When triclinic C20H16Br4FeS8Se8 in P-1, triclinic (-0.8% biaxial strain in the (010) plane) is calculated with HSE06+D3(BJ), the calculated band gap E_g is 0.00 eV.